Within PBEsol, Bi replacing Ge in WGeSi [I4mm] (1 in 9) is found to have an energy of substitution of 3.06 eV.
In replacing Cd in Y2CdS4 (yttrium cadmium sulfide) [I41/amd] (1 in 4) was studied in MACE-MPA-0+D3(BJ) (machine-learned potential), where its energy of substitution equals 0.44 eV.